Simulation summary

Calculations on a Sb-on-As substitution (next to 6 Os and 3 Zr) in trigonal ZrOsAs (space group P31m) (1 in 9) with MS-B86bl (remark: doubtful: the cells may differ in a second way, such as a distortion that only some of them made, so their differences needn't come from the stated change) yield a D(E) averaged from about 0.4 eV below to about 0.4 eV above E_F of 0.442 states/eV per atom.
Calculations on tetragonal SrLaTi₂O₆ (space group P4/mmm) with r2SCAN meta-GGA yield a cell length a of 3.931 angstrom, a unit cell dimension c of 7.845 angstrom, a crystallographic density D_x of 5.729 g/cm³, a mean nearest-neighbour distance of 2.120 angstrom and a mean bond length at the Sr site for 12-fold coordination of 2.816 angstrom.
With HISS, we obtain for a Pt-on-Ni substitution in rhombohedral Ca₄NiO₆ (space group R3̄c) (1 in 4) a theoretical widest DOS gap near the Fermi level E_F of 3.399 eV and a theoretical E_gap (HOMO-LUMO) of 3.399 eV.
With r2SCAN meta-GGA, we obtain for rhombohedral RbAmO₂F₂(112̄0) (space group R3̄m) (4.2 Å film) a net magnetic moment μ of 0.67 Bohr magnetons per atom.
Calculations on orthorhombic NdIrInAlGa₃ (space group Fmmm) with SevenNet-l3i5 (machine-learned potential) (remark: not the ground state) yield a Hill shear modulus of 30.45 GPa, a Young's modulus (Voigt–Reuss–Hill average) of 81.89 GPa, a maximum phonon frequency at Γ (simulation cell) of 290.2 cm^-1, a mixing energy relative to NdIrInGa₄ and NdIrInAl₄ in the P4/mmm structure of -2.542 meV per atom, a Hill-averaged Poisson ratio of 0.345 and a polycrystalline longitudinal elastic wave velocity v_l of 3.974 km/s.
Calculations on tetragonal Sc₂PdCu (space group P4/mmm) with HSE06 hybrid DFT (remark: doubtful: it includes the strain energy of another functional's geometry) yield a formation energy from the elements of -0.66 eV atom⁻¹.
Calculations on a Sb-on-Si substitution (site 3 of 4) in monoclinic Ti₂Pt₂GeSi (space group Pm) (1 in 8) with r²SCAN+D3(BJ)-ATM yield a theoretical widest DOS gap near the Fermi level E_F of 1.065 eV and a theoretical E_gap (HOMO-LUMO) of 0.000 eV.
Calculations on a Ga-on-Al substitution in orthorhombic In₂AlBP₄ (space group Amm2) (1 in 4) with r2SCAN meta-GGA yield a ΔE_sub of 0.47 eV.
Calculations on Ti2TaFe (space group P4/mmm) with r²SCAN+rVV10 yield a D(E) averaged from about 0.2 eV below to about 0.2 eV above E_F of 0.740 states/eV per atom and an average electron speed at the Fermi level of 3.608 10⁵ m/s.
With r2SCAN meta-GGA, we obtain for trigonal Pt₂AuSn₆(101̄0) (space group P3̄1m) (5.8 Å film) a mean nearest-neighbour distance of 2.602 angstrom, a slab thickness between the outermost nuclei of 3.621 angstrom and a minimum nearest-neighbour distance of 2.582 angstrom.
Calculations on a (001) film of Pd2Ni (about 12 Å thick ({110} on the underlying cubic axes), with Pt for the outermost Pd) with PBEsol+DMFT yield a maximum dynamically screened moment of a d shell in the paramagnetic state of 0.678 Bohr magnetons, a largest instantaneous d-shell moment m_inst of 1.075 Bohr magnetons and a m*/m_band of 1.728.
Calculations on tetragonal WRu₃Ge₂ (space group P4/mmm) with r2SCAN meta-GGA yield a cell length a of 2.933 angstrom, a unit cell dimension c of 9.721 angstrom, a crystallographic density D_x of 12.55 g/cm³, a mean nearest-neighbour distance of 2.591 angstrom and a mean bond length at the Ge site for 8-fold coordination of 2.570 angstrom.
Calculations on trigonal Mg₂HfPt₃(101̄0) (space group P3̄m1) (3.9 Å film) with GGA-PBEsol yield a surface energy of 1.67 J m⁻².
Calculations on trigonal Hf₂Ti₂SSe₇ (space group P3m1) with AM05 (remark: doubtful: the average over energy may be far from the value at the Fermi level itself, and can even change the other way) yield a D(E) averaged from about 0.4 eV below to about 0.4 eV above E_F of 0.283 states/eV per atom.
With r2SCAN meta-GGA, we obtain for tetragonal CaNi₄Si₂(101) (space group I4/mcm) (10.1 Å film) a theoretical E_g of 0.00 eV.
With r2SCAN meta-GGA, we obtain for monoclinic Sc₂CuC₂ (space group C2/m) a mean bond length at the Cu site for 3-fold coordination of 1.996 angstrom.